compound; case; theory; remark; transition level above valence band (+3/+2) [eV]
corundum (Al₂O₃); F(O)–Hᵢ pair; DFT (r2SCAN); a lower state of F_O–H_i(+3) may be missing; -0.51